Calculated properties

Q: What does BEEF-vdW give for Li4PtO4 (I4/m) (remark: doubtful: it relaxed to a cell whose proportions differ from the given one's by over 8%)?
A: The formation energy per atom is -1.53 eV/atom.